First-principles data

## Zn2HfO4 (R-3)
hybrid DFT (HSE06) results
volume: 13.4 Å³ per atom

## CdZnSn2N4 (Pmn21)
DFT (r2SCAN) results
shear modulus: 59 GPa
Young's modulus: 157 GPa

## Ni3 Si1 W2 (R-3m)
DFT (r2SCAN) results
volume: 12.0 Å³ per atom

## Mo4SiTe8 (F-43m)
r²SCAN+rVV10 results
shear modulus: 49 GPa
Young's modulus: 119 GPa